Calculated properties

Formula; Space group; System; Theory; Remark; Result
B6As5Sb; Pm; -2% biaxial strain in the (100) plane; GLLB-SC; -; computed smallest direct gap 1.375 eV
Ca3LuNP2; Immm; -; DFT (PBEsol); -; computed smallest direct gap 0.581 eV
Ba3Mg2Cu2As4; P-3m1; -1% uniaxial strain along [11-20]; DFT (PBEsol); doubtful: the gap is so narrow that the bands may be crossed or inverted; computed smallest direct gap 0.514 eV
europium cobalt rhodium phosphide (EuCoRh4P2); Immm; -; DFT (PBEsol); -; lowest optical phonon at the zone centre (negative if imaginary) 96.96 cm⁻¹
Hf2GaC; R3m; at 4 GPa; r2SCAN+SOC; doubtful: the average over energy may be far from the value at the Fermi level itself, and can even change the other way; density of states within about 0.2 eV of the Fermi level 0.244 states/eV per atom
Pb2SnSeTe2; Immm; -; DFT (r2SCAN); doubtful; hole mass (harmonic mean over directions) 0.084 m_e
manganese phosphide (Mn4P3); C2/m; on the lattice of Mn4As3; DFT (PBEsol); -; "density of states within about 0.4 eV of the Fermi level 0.896 states/eV per atom; spin polarisation near the Fermi level -8.16 %; largest spin moment on one atom 2.705 μB"
indium gallium aluminum arsenide (InGa2AlAs4); I-4; -; TASK; -; hole mass (harmonic mean over directions) 0.192 m_e